We ran r2SCAN on HSE06 geometries on C on O's site next to In on Hf's site in monoclinic HfO2 (P21/c) (charge 0, spin 1/2, on the O site with 3 Hf at a mean 2.08 Å, about C1 symmetry, nucleus: Hf with 7 O at 2.04 to 2.26 Å, 3.02 Å from the atom with the most spin) (remark: the isotropic part lacks core polarization) and found that its isotropic ¹⁷⁷Hf hyperfine coupling a is 29.4 MHz and its axial ¹⁷⁷Hf hyperfine coupling b (A∥ = a + 2b) is 1.79 MHz.